First-principles data

Calculations on an interstitial hydrogen atom complexed with a gallium vacancy defect in wurtzite GaN in P6<sub>3</sub>mc, hexagonal (charge +1, spin 3/2, about Cs symmetry, nucleus: Ga with 4 N at 1.93 to 1.94 Å, 1.94 Å from the atom with the most spin, mean of 2 alike, the lower in isotropic coupling's size of 2 such) with HSE06 hybrid DFT (remark: a state with opposed spins is lower; the ground state is unsure; the isotropic part lacks core polarization) yield a smallest-magnitude principal value of the ⁶⁹Ga hyperfine tensor of -34.6 MHz, an intermediate-magnitude principal value of the ⁶⁹Ga hyperfine tensor of -34.9 MHz and a ⁶⁹Ga principal hyperfine coupling constant (largest in magnitude) of -35.8 MHz.